amorphous 1:2:1 indium-gallium-zinc oxide, O atom (neighbours Ga at 1.84 Å (which has 4 O), Ga at 1.93 Å (5 O), In at 2.10 Å (5 O), Zn at 2.30 Å (5 O)), defect-free, quenched sample 1, 1 eV broadening, energy scale calibrated to ZnO's measured peak; r2SCAN with a full core hole (remark: not checked against measurements; a learned potential made the glass); oxygen K-edge photoabsorption cross section at peak 1 of 2: 1.28 Mb; cross section at the 2nd of 2 maxima in the O K-edge NEXAFS: 1.13 Mb
SiH2Cl2/β-Mo2N(001) (clean surface), coverage 0.69 per nm², intact; r2SCAN+rVV10 (remark: this method missed its lab check; the surface is metastable, as it has a lower form; at best metastable, as a reacted form is lower in r2SCAN+rVV10); adsorption energy E_ads (negative = exothermic): -1.70 eV
a-InGaZnO4 (cooled at 3 K/ps) with interstitial H, mean over 3 sites with 1 In + 2 Zn around the site; HSE06 (remark: a learned potential made the glass; probably too shallow; leaves out levels buried in the valence band); Kohn-Sham eigenvalue of the occupied H state minus E_CBM (q = -1): -1.97 eV
the reaction TiCpCl3* + H* → TiCl3* + CpH* on Si-terminated TiSi(210) (axes b < c < a); rev-vdW-DF2 (remark: this method missed its lab check; the saddle is only one stage's, and another may be higher; a lower path, on which other bonds change too, may exist; a much lower path may exist; DFT didn't follow the whole path); E_a relative to separately adsorbed reactants: 1.41 eV